First-principles data

* KTlGe$_2$H$_6$ in #6: HSE06 (remark: doubtful: two programs disagree under PBEsol) average Tl-site bond length (9 nearest neighbors) 3.027 Å